Simulation summary

the conversion of adsorbed NH3 and adsorbed fluorine into adsorbed NH2 and adsorbed HF on Mo(321) was studied in r2SCAN+rVV10//rev-vdW-DF2 (remark: not checked against measurements), where its reaction energy (each species adsorbed separately) equals 0.90 eV.

Within rev-vdW-DF2//r2SCAN+rVV10, the reaction O-H* + SiMe2(tBu)(NMe2) → O-SiMe2(tBu)* + HNMe2 (SiMe2(tBu)(NMe2) = (tert-butyl)(dimethylamino)dimethylsilane) on OH-terminated amorphous SiO2 (4.1 OH nm⁻²) (1.45 nm² supercell) (remark: not checked against measurements; one patch of a glass that a learned potential made; the slab has a lower form) is found to have a reaction energy (from the separated reactants to the adsorbed products) of -1.35 eV, a reaction energy (from the separated reactants to the separated products) of -1.01 eV and a desorption energy of the gaseous product of 0.34 eV.